Calculated properties

ZnV2O4 (P1, No. 1) was studied in r2SCAN+U, where its B_0 equals 190 GPa.